DFT results

HfNi3 in P63/mmc, r2SCAN structure
functional: DFT (r2SCAN)
Sharvin conductance per unit area through the (0001) plane: 0.308 ×10¹⁵ S/m²
Sharvin conductance per unit area through the (10-10) plane: 0.163 ×10¹⁵ S/m²
Sharvin conductance per unit area through the (11-20) plane: 0.164 ×10¹⁵ S/m²
Sharvin conductance per unit area through the (10-11) plane: 0.245 ×10¹⁵ S/m²

shorted FeCAP made of (001)-oriented Pca21 Hf0.5Zr0.5O2 and W(110) electrodes, ordered-alloy slab of 8 cation planes, bcc W strained to fit the slab, abrupt single-domain approximation, all terminating cations at the upper interface exchanged for La with 1/2 O taken out there for each, upward polarization with respect to cubic fluorite
functional: r2SCAN+rVV10
remark: not checked against measurements
polarisation perpendicular to the film for its central atomic structure at E = 0, relative to Fm-3m fluorite: 54.2 μC cm⁻²
electric displacement field at the center of the film: 54.3 μC cm⁻²
out-of-plane strain at the film center relative to bulk with the same in-plane lattice parameters: 0.1 %
average out-of-plane polar cation–anion displacement in the bulk: 0.29 Å

Mo(CH2CHCH2)(a) → Mo(CH2CCH2)(a) + H(a) on the Mo(321) facet
functional: optB88-vdW//rev-vdW-DF2
remark: the same calculation in rev-vdW-DF2 missed its lab check
forward activation barrier from the adsorbed reactant: 0.87 eV

interstitial hydrogen near the interface of SiO2 with Si0.75Ge0.25(110) pseudomorphically strained to Si, Si0.75Ge0.25 side of interface 2, 0.6 Å in, coordinated by 2 Si when charged +1 and by 1 Si when charged -1
functional: hybrid DFT (HSE06)
remark: one site in one model
net magnetic moment (spin only) in charge state +1: 0.00 μ_B
d(H–Si), shortest bond of the H atom, q = +1: 1.598 Å
IAO-based partial atomic charge on H at total charge +1: -0.14 e

β-Si3N4(0001) with 6.0 OH and 6.0 NH per nm², recoil ejection of NH from the surface, kick along the outward normal to the group NH as a whole, which has 2 N-Si bonds to the surface and whose N lies 1.35 Å below the highest atom, 1.50 nm² cell at 0 K, one trajectory after a recoil of 11.47 eV
functional: r2SCAN molecular dynamics
restoring force on the NH group at t = 59.51 fs: 0.31 eV/Å
restoring force on the NH group at t = 74.95 fs: 0.15 eV/Å
restoring force on the NH group at t = 91.82 fs: 0.07 eV/Å

excess Li atom in non-crystalline Al2SiO5, charge state +1, EF at midgap, averaged over the lowest-energy site of each cell
functional: DD-PBE0 on r2SCAN geometries
remark: not checked against measurements; a learned potential made the glass
solution energy with a gas-phase Li atom as reference: -4.53 eV

H2 adsorbed on Ru(0001) precovered with 1.9 dmpd per nm², 1.59 nm² cell, dmpd: 2,4-dimethylpentadienyl
functional: RPBE//rev-vdW-DF2
remark: the same calculation in rev-vdW-DF2 missed its lab check on clean surfaces; an adsorbed state may be short-lived; it may split as it lands; the clean surface's cell may differ in width
weakening of adsorption relative to the clean surface (positive if weaker): 0.31 eV

the aqueous cleavage of the Si-Br bond of SiH(SiH3)2-Br (a cluster model of silicon after a halogen's etch) by water (helped by HF), 3 further explicit waters, etchant at 1 mol/L, associative path
functional: PBE0-D3(BJ)/SMD//B3LYP-D4
remark: this method missed its lab check; no saddle was found, so a constrained structure stands in for it
Gibbs free energy change at 25 °C from the separated reactants to transition state 1 (Si-O bond-forming step): 34.7 kJ mol⁻¹

amorphous gallium zinc oxide with an atomic Ga:Zn ratio of 5:1, O atom (neighbours Ga at 1.83 Å (which has 4 O), Ga at 1.88 Å (3 O), Zn at 2.09 Å (4 O); 2.89 Å from the defect) at an O vacancy (charge +1; the missing O was bonded to 3 Ga; nearest metals Ga at 1.6 Å, Ga at 2.3 Å, Ga at 2.5 Å, Ga at 2.9 Å and Ga at 3.3 Å)
functional: HSE06 on r2SCAN geometries
remark: not checked against measurements; a learned potential made the glass; it may ionize in a larger cell; this form is never the stable one in HSE06
one-third of the trace of the ¹⁷O hyperfine tensor: -67.5 MHz
smallest-magnitude ¹⁷O A-tensor principal component: -56.2 MHz
principal ¹⁷O HFCC (middle in magnitude): -56.8 MHz
principal ¹⁷O HFCC (largest in magnitude): -89.6 MHz

reaction RhCp(CO)2* → Rh(CO)2* + (Cp)* on Rh(111) precovered with 5.1 O per nm², in-plane cell area 1.57 nm²
functional: harmonic transition-state theory on RPBE//rev-vdW-DF2
remark: a lower path may have been missed; DFT didn't follow the whole path; may be too fast, as any rise to the separated fragments isn't counted
log₁₀ of the forward rate constant kf (s⁻¹) at 200 °C: -3.0
log₁₀ of the forward rate constant kf (s⁻¹) at 300 °C: -0.1
log₁₀ of the forward rate constant kf (s⁻¹) at 400 °C: 1.9
log10 of the reactive uptake coefficient at 300 °C, excluding site blocking by the layer: -12.6

amorphous Ga2O3, O atom (bonded to 4 Ga; 3.40 Å from the defect) at interstitial H (charge +1; as a hydroxyl; nearest metals Ga at 2.3 Å, Ga at 2.6 Å, Ga at 2.7 Å, Ga at 2.8 Å and Ga at 2.9 Å)
functional: HSE06 on r2SCAN geometries
remark: such values missed their lab check; a learned potential made the glass; includes a lasting rearrangement of the glass
nuclear quadrupole coupling constant C_Q of ¹⁷O: 2.19 MHz

HfO2 with the monoclinic P21/c structure and dual cation substitution by In (3.12%) and Ta (3.12%), fully relaxed, single Hf30InTaO64 SQS
functional: DFT (r2SCAN)
remark: not checked against measurements
theoretical VBM–CBM gap (counting any defect levels): 4.1 eV

180°-twisted SnS2 bilayer with AbC AcB stacking, in-plane lattice strained +2% along both axes, site letters run upward, cations lowercase and anions uppercase
functional: optB86b-vdW
remark: not checked against measurements
vacuum-aligned VBM (upper-side vacuum): -6.886 eV
EC − E_vac,top: -5.566 eV

a-InGaZnO4 at a low density of 5.53 g/cm³, In atom (bonded to 6 O at 2.09 to 2.52 Å), melt-quench model no. 6, without defects
functional: DFT (r2SCAN)
remark: such values missed their lab check, which had only other elements; a learned potential made the glass
C_Q(¹¹⁵In): 226 MHz
asymmetry ηQ of the quadrupole coupling tensor: 0.50

bismuth atom replacing molybdenum in a free-standing 2H-MoS2 monolayer
functional: hybrid DFT (HSE06)
q_max (stable charge states): 1 e
lowest stable charge state: -1 e

gaseous Bi(OH)3, name: trihydroxobismuth
functional: ωB97M-V//ωB97X-D3(BJ)
cation relaxation energy (E_relaxed − E_neutral geometry): -0.61 eV

amorphous gallium zinc oxide with an atomic Ga:Zn ratio of 1:1, Zn atom (neighbours O at 1.94, 1.97, 1.97 and 2.04 Å; nearest metal Zn at 2.97 Å; 2.79 Å from the defect) at interstitial H (charge 0; as H on metal; nearest metals Zn at 1.8 Å, Zn at 1.9 Å, Zn at 2.2 Å, Zn at 2.6 Å and Zn at 2.8 Å)
functional: DFT (r2SCAN)
remark: a learned potential made the glass; the structure isn't a minimum in HSE06; this form is never the stable one in HSE06
s-orbital spin population in the atom's PAW sphere: -0.001 electrons
p contribution to the atom's net spin in its projector augmented-wave (PAW) sphere: -0.001 electrons
local d spin magnetization in the PAW sphere: 0.002 electrons

4H-SiC in P63mc, interstitial H, 4H polytype, charge -1
functional: DFT (r2SCAN)
dNN(H–Si): 1.78 Å
k_stretch(H–Si) for the nearest Si: 0.3 eV/Å²
distance from H to each of its 2nd to 4th closest Si neighbours: 1.81 Å
k_stretch(H–Si) for the 2nd–4th closest Si atoms to H: -0.2 eV/Å²
H-C bond length (6 nearest C atoms): 2.23 Å
spring constant along the H–C axis for each of the 6 nearest C atoms: 3.3 eV/Å²

gas-phase reaction HC3N⁻ → NCC⁻ + CH, parent molecule: cyanoacetylene
functional: ωB97M-V//ωB97X-D3(BJ)
remark: not checked against measurements
0 K dissociation energy: 6.46 eV

CuAl2 in I4/mcm, Ni on Cu's site
functional: optB86b-vdW on r2SCAN geometries
remark: not checked against measurements
dissolution energy of Ni with elemental bulk Ni and Cu as reference states: -0.91 eV

CH3CH2OH(a) → CH3CHOH(a) + H(a) on the Ir(111) facet
functional: harmonic transition-state theory on r2SCAN+rVV10//rev-vdW-DF2
remark: the same calculation in rev-vdW-DF2 missed its lab check on barriers
log₁₀ of the forward rate constant kf (s⁻¹) at 200 °C: 7.2
log₁₀ of the forward rate constant kf (s⁻¹) at 300 °C: 8.3
log₁₀ of the forward rate constant kf (s⁻¹) at 400 °C: 9.1
log10 of the site-normalized backward rate constant in s⁻¹ at unit coverages, 300 °C: 5.1
log₁₀ of the surface reaction probability per collision from the gas phase at 300 °C: -0.3

R3m-structured InGaZnO4 with 4.9×10²⁰ Ti atoms per cubic centimeter in place of 4% of its Ga atoms, crystal with separate Ga and Zn layers, neutral dopants in a periodic supercell, undoped r2SCAN lattice parameters, without SOC
functional: LAK on r2SCAN geometries
remark: the same calculation in HSE06 missed its lab check
theoretical Eg(charged) − Eg(neutral) for the undoped host with as many extra electrons in jellium: 0.006 eV
absorption-edge upshift ΔE (undoped host + jellium, same electron concentration n): 0.773 eV
electron optical mass in the jellium-doped pure host at equal carrier density: 0.359 m₀
unscreened plasma frequency of the undoped host with the same number of electrons in a jellium background: 1.37 eV

a free-standing (101) film of 6 cation layers cut from tetragonal (P42/nmc) ZrO2, indexed on a 3.6 × 3.6 × 5.2 Å cell, bare, doped with 2 Gd for Zr and 1 O vacancy per 45 Å² cell, dopants in the middle layers
functional: r2SCAN+rVV10
remark: not checked against measurements; the doped film is only metastable
energy to dissolve cubic bixbyite Gd2O3 in the host and precipitate monoclinic ZrO2: -0.156 eV per Gd
abs. change in face-to-face E_vac offset (doped vs. undoped): 0.05 eV

Cu on Ga's site with added H near the interface of amorphous Al2O3 on amorphous InGaZnO4, 1.9 Å into the amorphous InGaZnO4 from interface 1
functional: DFT (r2SCAN)
remark: one site in one model; includes a wider rearrangement of the stack; its depth differs with its charge; not checked against measurements
hydrogen binding energy (positive when bound, relative to the free atom) for a charge-conserving reaction at q = +2: 3.31 eV
hydrogen binding energy (positive when bound, relative to the free atom) for a charge-conserving reaction at q = +1: 5.00 eV
detachment energy of hydrogen as a free atom when the Fermi level lies at the valence band edge of amorphous InGaZnO4: 4.04 eV

gaseous SiCl3CH2CHCH2
functional: PBE0-D3(BJ)
permanent electric dipole moment: 1.79 D
HOMO energy: -7.66 eV
theoretical HOMO/LUMO gap, ΔE(H-L): 7.11 eV
vibrational zero-point energy: 200.7 kJ mol⁻¹
standard molar entropy at 298 K: 408 J/(mol K)

amorphous In-Zn oxide (In:Zn = 1:1), In atom (bonded to 5 O; 2.57 Å from the defect) at an O vacancy holding two H (charge 0; as two H on metals; the missing O was bonded to 4 In; nearest metals In at 2.1 Å, In at 2.1 Å, In at 2.3 Å, In at 2.5 Å and In at 3.5 Å)
functional: HSE06 on r2SCAN geometries
remark: such values missed their lab check, which had only other elements; a learned potential made the glass; includes a lasting rearrangement of the glass
C_Q(¹¹⁵In): 248 MHz

gas-phase reaction SiEt(NMe2)3 → Si(NMe2)3 + Et
functional: CCSD(T)//PBE0-D3(BJ)
bond dissociation enthalpy (BDE) at 298 K: 369.4 kJ mol⁻¹

the product complex of the gas-phase abstraction PtF6 + H → PtF5 + HF, doublet
functional: ωB97X-D3(BJ)
d(Pt–F) for the bond broken by the reaction: 2.15 Å
MBO(Pt–F) for the bond broken during the reaction: 0.29
H–F distance (bond formed in the reaction): 0.95 Å
MBO of the H–F bond that forms in the reaction: 0.89

a free-standing (100) film of 6 cation layers cut from polar orthorhombic (Pca21) HfO2, polar axis c, with 2 × (O replaced by 2 F) on each face per 25 Å² cell
functional: HSE06 on r2SCAN+rVV10 geometries
remark: not checked against measurements
surface energy per unit area (mean of both faces, relative to the crystal and free HF and H2O at 0 K): -1.1 J/m²
formation energy relative to bulk monoclinic P21/c and gas-phase HF and H2O at 0 K: -211.0 meV per cation
parent bulk phase energy with the monoclinic (P21/c) bulk set to zero: 72.4 meV per cation
reaction energy relative to the bare film per O replaced by 2 F, consuming HF and releasing H2O (negative if favorable): -2.052 eV
magnitude of the vacuum-level step across the film: 0.00 eV
Δ(E_vac − E_VBM) relative to the bare film (bulk VBM, mean of the two faces): 1.55 eV

bcc Mo(110) / 3 atomic planes of N-terminated rock-salt TiN(111) / fcc Cu(111) junction, stacking sequence from the bottom, 10:9:12 surface-cell match, coherency strain at most 1.9%, relative azimuthal rotation of close-packed rows between neighbours 0° then 29°
functional: DFT-PBEsol
remark: the same calculation in r2SCAN missed its lab check; an idealized interface
ideal work of adhesion between the TiN layer and the molybdenum below it: 8.47 J/m²
Wad between the TiN and the upper Cu: 2.38 J/m²

HCN adsorbed on Si-terminated tetragonal MoSi2(112) precovered with 16.9 Si per nm², 1.24 nm² cell
functional: optB88-vdW//rev-vdW-DF2
remark: the same calculation in rev-vdW-DF2 missed its lab check on clean surfaces; the surface itself rearranges; the layer rearranges into a lower form than its reference; the layer has a lower arrangement that the search missed
binding energy to the surface (negative if bound): -1.85 eV
weakening of adsorption relative to the clean surface (positive if weaker): -0.25 eV

aqueous-phase [Cu(H2PO4)2(H2O)4], octahedral, doublet, ligand bound by 2 phosphoryl O, protonated at phosphoryl O ×4; ligand, in any protonation state: phosphate
functional: B3LYP-D4/C-PCM with no outer waters
length of the O–H bond to the most positive H atom: 0.973 Å
zero-point vibrational energy (ZPVE): 463.7 kJ mol⁻¹
co-ordination number of the copper centre: 6